Calculations on a freestanding sheet of ZrSSe (two layers, turned 180°, S over Se) with PET-MAD-S 1.6+D3(BJ) (machine-learned potential) yield a bilayer binding energy of 0.232 J/m2.
Calculations on rhombohedral AlInPAs (R3m, No. 160) with GLLB-SC yield an electron effective mass of 0.11 mₑ.
With SevenNet-l3i5 (machine-learned potential), we obtain for orthorhombic Y2AlN3 (Immm, No. 71) a cell volume per atom of 12.9 A^3/atom.
With PET-OMat-S (machine-learned potential), we obtain for PdCoSi2 (Pmc21) a Debye characteristic temperature from elastic data of 475.0 K.
Calculations on monoclinic HfZrN2 (C2/m, No. 12) with DFT (r2SCAN) yield a cell volume per atom of 11.8 A^3/atom.
With DFT-LDA, we obtain for rhombohedral Y2ScInN4 (R-3m, No. 166) (2 + 2 superlattice) a cell volume per atom of 12.7 A^3/atom.
Calculations on monoclinic MgZnSn2Se4 (Pm, No. 6) (2 + 2 superlattice) with DFT (PBEsol) yield a reciprocal of the direction-averaged inverse hole effective mass of 0.488 mₑ.
Calculations on monoclinic CdHgZn2Se2Te2 (Pc, No. 7) (2 + 2 superlattice) with Stillinger-Weber (force field) yield a shear modulus (VRH average) of 23.34 GPa, a Hill Young's modulus E_H of 61.18 GPa, a Voigt-Reuss-Hill Poisson ratio ν_VRH of 0.310, a longitudinal wave velocity of the polycrystalline aggregate of 3.666 km/s, a transverse elastic wave velocity in the polycrystal of 1.922 km/s and a Debye characteristic temperature from elastic data of 210.4 K.
Calculations on CuAu-ordered GaInP2 (P-4m2) with DFT (PBE) yield a formation energy of -0.30 eV per atom.
With HSEsol, we obtain for a sheet of PbI2 (two layers, parallel, I over a deeper I) a calculated E_g of 3.11 eV.
With DFT (PBEsol), we obtain for BaSrTi2O6 (P4mm) (2 + 2 superlattice) a reciprocal of the direction-averaged inverse hole effective mass of 1.303 mₑ.
Calculations on monoclinic PdCoGeSi (Pm, No. 6) with MACE-MPA-0 (machine-learned potential) yield a cell volume per atom of 14.0 A^3/atom.
With PBE+D3(BJ), we obtain for a freestanding sheet of SnSSe (two layers, parallel, S over Se) a cell length a of 3.735 Å, a mean NN distance of 2.637 Å, a vertical height h between the lowest and highest atoms of 9.815 Å and a vertical separation of the two layer centers of 6.730 Å.
Calculations on a sheet of HfSTe (two layers, turned 180°, S over Te) with PBE+D3(BJ) (remark: doubtful) yield a workfunction of 4.66 eV.
Calculations on tetragonal NiAuMg2 (P4/mmm, No. 123) with DFT-LDA yield a DOS near E_F (about ±0.4 eV) of 0.463 states/eV per atom.
Calculations on a sheet of VTeSe (two layers, turned 180°, Se over V) with DFT (PBE) yield a net spin moment of 0.29 μB per atom.